Compound, Case, Functional, Remark, Bond dissociation energy at 0 K [eV]
gas-phase dissociation AlH2(OiPr) → AlH2 + OiPr, -, ωB97M-V//ωB97X-D3(BJ), not checked against measurements, 5.04
gas-phase dissociation NEtMe2 → CH3N(CH2)CH2CH3 + H, parent molecule: ethyldimethylamine, ωB97M-V//ωB97X-D3(BJ), not checked against measurements, 3.87
gas-phase dissociation AlMe(NH3) → AlMe + NH3, -, ωB97M-V//ωB97X-D3(BJ), not checked against measurements, 0.39
the gas-phase dissociation TaHF2 → TaF2 + H, -, ωB97M-V//ωB97X-D3(BJ), not checked against measurements; a ground state's spin is unsure, 3.24